Calculated properties

DFT-PBEsol gives BaNiCu2 (R3m) an enthalpy of formation of 0.0 eV per atom.
DFT-HSE06 gives Sc2SSe2 (Immm) (ε_biax = +3% in the (001) plane) a calculated minimum direct band gap of 2.199 eV.
DFT (LDA) gives CdTlSbTe (R3m) a DOS near E_F (about ±0.2 eV) of 0.037 states/eV per atom.
DFT-HSE06 gives EuIrCuZn (R3m) a net magnetic moment μ of 1.8 Bohr magnetons per atom.
DFT-PBEsol predicts that TiNbAl2 (Fm-3m) (on the lattice of TiNbRu2) has a ⟨v_F⟩ of 3.649 10⁵ m/s.
DFT-r2SCAN gives ordered MgSn0.5Ge0.5N2 (Pmn21) (-1% [100] uniaxial strain) a cell volume per atom of 13 Å^3/atom.
SCAN+rVV10 predicts that TiMoTe4 (Pmmn) has a cell volume per atom of 26 Å^3/atom.
revPBE0+SOC gives Pb3Sn2S3Se2 (R3m) (at 2 GPa) a cell volume per atom of 27 Å^3/atom.
DFT-r2SCAN gives In2GaP3 (P3m1) (ε_biax = -0.75% in the (0001) plane) (remark: without LO-TO splitting) a highest optical phonon frequency at Γ of 366 1/cm.
r²SCAN+D4+SOC predicts that Na3Sr3AsSb2 (P-62m) has an enthalpy of formation of -1.0 eV per atom.
DFT-r2SCAN predicts that Ba3In2As3P (C2) (under 2 GPa) has a lowest zone-center optical phonon frequency (negative if imaginary) of 43.84 1/cm.
DFT-PBEsol gives Cs2Sr2PBi (P4mm) a cell volume per atom of 43 Å^3/atom.
r²SCAN-L gives MoIn2SbO8 (Cmmm) (remark: not the ground state) a hole effective mass (harmonic mean over directions) of 0.957 m₀ and a maximum site-projected spin moment of 0.851 μ_B.
PET-OMAD-S (machine-learned potential) predicts that SrZn2PbTeSe3 (Pm) has a lowest zone-center optical phonon frequency (negative if imaginary) of 40.04 1/cm.
DFT-PBEsol gives ordered Zr0.25Ti0.25Hf0.5O2 (Immm) a bulk modulus K of 222 GPa.
HISS predicts that SnPbGe2 (Pmc21) has a cell volume per atom of 29 Å^3/atom.
PET-OMat-S (machine-learned potential) predicts that ordered Cs0.5Rb0.5ZnAs (P-3m1) has a bulk modulus K of 27 GPa.
PBEsol+DMFT predicts that VRe (Pm-3m) has a largest local d moment surviving at long times in the paramagnet of 0.086 μ_B, a largest instantaneous d-shell moment m_inst of 1.754 μ_B and a quasiparticle mass enhancement factor m*/m_b of 1.082.
MS0 gives SrH2PbO2BrCl (Cm) (+2% [100] uniaxial strain) a ΔE vs. the undeformed cell of 0.503 meV per atom and a uniaxial normal stress (compression negative) of 0.582 GPa.
vdW-DF-C09 gives BaLaRu2Ge2 (P4mm) an enthalpy of formation of -0.5 eV per atom.
DFT-r2SCAN gives Sr2IrRuFe2Sn4 (C222) (remark: doubtful) an enthalpy of formation of -0.2 eV per atom.
DFT-PBEsol gives B4 MgSe (ε_biax = +3.6% in the (11-20) plane) a lowest zone-center optical phonon frequency (negative if imaginary) of 53.76 1/cm, a lattice thermal conductivity at 300 K, averaged over x, y and z of 17.85 W/m·K, a lattice contribution to the thermal conductivity normal to the c axis at 300 K of 17.37 W/m·K, a c-axis component of the lattice thermal conductivity tensor at 300 K of 18.81 W/m·K and an isotropic average of the lattice thermal conductivity tensor at 300 K in the absence of isotopic disorder of 19.22 W/m·K.
DFT-HSE06 predicts that Na4Au2PBi (Amm2) has a cell volume per atom of 25 Å^3/atom.
DFT (LDA) predicts that Rb2SrCdAs2 (P-4m2) has an elastic tensor component C33 of 42.84 GPa, an elastic tensor component C44 of 6.23 GPa, an isotropic Poisson ratio (VRH) of 0.312, a polycrystalline longitudinal sound velocity of 3.036 km s⁻¹, an aggregate shear-wave velocity V_S of 1.587 km s⁻¹ and an elastic Debye temperature θ_D of 168.9 K.
SCAN+rVV10 gives RbLiZrF6 (P312) a cell volume per atom of 17 Å^3/atom.
DFT-PBEsol gives Sr2ScSbO6 (I4/m) (ε_biax = +1.6% in the (110) plane) (remark: without LO-TO splitting) a highest optical phonon frequency at Γ of 743 1/cm.
DFT-PBEsol predicts that Zr2Nb2CO3 (Cmmm) (remark: without LO-TO splitting) has a highest optical phonon frequency at Γ of 669 1/cm.
DFT-HSE06 predicts that CoPS (Pmn21) (-2% [100] uniaxial strain) has a distance from P to its farthest first-shell neighbor of 2.221 Å and a mean ε_trans of 0.441 %.
PET-MAD-S 1.6 (machine-learned potential) predicts that Ca2TeF2 (I4/mmm) has a lowest zone-center optical phonon frequency (negative if imaginary) of 94.98 1/cm, a lattice thermal conductivity at 300 K, averaged over x, y and z of 5.897 W/m·K, a lattice contribution to the thermal conductivity normal to the c axis at 300 K of 6.807 W/m·K, a c-axis component of the lattice thermal conductivity tensor at 300 K of 4.079 W/m·K and an isotropic average of the lattice thermal conductivity tensor at 300 K in the absence of isotopic disorder of 5.998 W/m·K.
PBEsol+D4 predicts that ordered Cs0.5Rb0.5H (R3m) has a cell volume per atom of 26 Å^3/atom.
DFT-HSE06 gives In3GaP3Sb (R3m) (+3% uniaxial strain along [1-100]) a cell volume per atom of 27 Å^3/atom.
optB88-vdW gives MoSeTe (Pm) an enthalpy of formation of -0.4 eV per atom.